amorphous 2:1:1 indium-gallium-zinc oxide, O atom (bonded to 3 In and 1 Ga; 2.55 Å from the defect) at an O vacancy holding one H (charge -1; as H on metal; the missing O was bonded to 1 In, 2 Ga and 1 Zn; nearest metals Ga at 1.6 Å, Ga at 1.6 Å, Zn at 2.1 Å, In at 2.1 Å and In at 3.7 Å) by HSE06 on r2SCAN geometries (remark: such values missed their lab check; a learned potential made the glass; it may ionize in a larger cell; metals trap two of the electrons, and in HSE06 such forms are almost never as stable as charge +1) => quadrupole coupling C_Q of ¹⁷O -1.85 MHz
amorphous GaZnO_x (Ga/Zn = 1/1), O atom (bonded to 2 Ga and 1 Zn; 3.97 Å from the defect) at an O vacancy (charge +2; the missing O was bonded to 3 Ga; nearest metals Ga at 1.8 Å, Ga at 1.8 Å, Ga at 2.3 Å, Zn at 3.3 Å and Zn at 3.4 Å) by LAK on r2SCAN geometries (remark: such values missed their lab check; a learned potential made the glass; includes a lasting rearrangement of the glass) => quadrupole coupling C_Q of ¹⁷O 4.13 MHz
amorphous 3:1:2 indium-gallium-zinc oxide, O atom (of a hydroxyl; neighbours Zn at 1.88 Å (which has 4 O), Zn at 1.97 Å (5 O); H at 0.972 Å; 0.97 Å from the defect) at interstitial H (charge +1; as a hydroxyl; nearest metals Zn at 2.3 Å, Zn at 2.5 Å, Zn at 2.8 Å, Ga at 3.1 Å and Zn at 3.1 Å) by LAK on r2SCAN geometries (remark: such values missed their lab check; a learned potential made the glass; the sign means little, as η is near 1) => quadrupole coupling C_Q of ¹⁷O -6.50 MHz, field-gradient asymmetry η 0.99
low-density amorphous InGaZnO4 (4.75 g/cm³), O atom (bonded to 2 In and 1 Ga; 3.83 Å from the defect) at an O vacancy holding one H (charge -1; as H on metal; the missing O was bonded to 3 In; nearest metals In at 1.7 Å, In at 1.7 Å, In at 2.2 Å, Zn at 3.1 Å and Zn at 3.3 Å) by r2SCAN meta-GGA (remark: such values missed their lab check; a learned potential made the glass; it may ionize in a larger cell; metals trap two of the electrons, and in HSE06 such forms are almost never as stable as charge +1) => quadrupole coupling C_Q of ¹⁷O -4.00 MHz, field-gradient asymmetry η 0.65